[DFT (r2SCAN)] triclinic V₅Ti (P-1, no. 2): second-order elastic constant C45 = -18.4 GPa, second-order elastic constant C46 = 1.4 GPa, second-order elastic constant C56 = 0.4 GPa
[r2SCAN+U] rhombohedral Fe₃WP₆O₂₄ (R3, no. 146): second-order elastic constant C11 = 92.2 GPa, second-order elastic constant C12 = 7.3 GPa, second-order elastic constant C13 = 30.3 GPa, second-order elastic constant C33 = 68.6 GPa, second-order elastic constant C44 = 45.7 GPa, second-order elastic constant C14 = -5.6 GPa
[DFT (r2SCAN)] Sm3RuO7 (Amm2): second-order elastic constant C44 = 82.2 GPa, second-order elastic constant C55 = 61.9 GPa, second-order elastic constant C66 = 99.9 GPa
[DFT (r2SCAN)] orthorhombic CrV₂Si₆ (C222, no. 21): second-order elastic constant C11 = 416 GPa, second-order elastic constant C12 = 57.6 GPa, second-order elastic constant C13 = 79.3 GPa, second-order elastic constant C22 = 392 GPa, second-order elastic constant C23 = 77.9 GPa, second-order elastic constant C33 = 437 GPa
[r2SCAN+rVV10] orthorhombic BiPdBaSb (Cmcm, no. 63): second-order elastic constant C44 = 24.3 GPa, second-order elastic constant C55 = 22.1 GPa, second-order elastic constant C66 = 28.8 GPa
[DFT (r2SCAN)] tetragonal ZrMg₅ (P4/mmm, no. 123): second-order elastic constant C11 = 91.7 GPa, second-order elastic constant C12 = 14.5 GPa, second-order elastic constant C13 = 42.3 GPa, second-order elastic constant C33 = 53.3 GPa, second-order elastic constant C44 = 59.9 GPa, second-order elastic constant C66 = 24.4 GPa
[DFT (r2SCAN)] Ca3Pt4Cd8 (Fm-3m): second-order elastic constant C11 = 105 GPa, second-order elastic constant C12 = 77.9 GPa, second-order elastic constant C44 = 42.6 GPa
[DFT (r2SCAN)] MgAu5Zn4 (P4/mmm): second-order elastic constant C11 = 136 GPa, second-order elastic constant C12 = 119 GPa, second-order elastic constant C13 = 118 GPa, second-order elastic constant C33 = 135 GPa, second-order elastic constant C44 = 54.4 GPa, second-order elastic constant C66 = 55.0 GPa